antiparallel bilayer of Sb2Te3 in AbCaB BaCbA stacking, sites lettered from the bottom, anions in capitals / HSE06-D3(BJ) on r²SCAN+rVV10 geometries (remark: not checked against measurements; sensitive to the layer spacing, which this method didn't relax) / energy relative to AbCaB CbAcB stacking: 223.54 meV per unit cell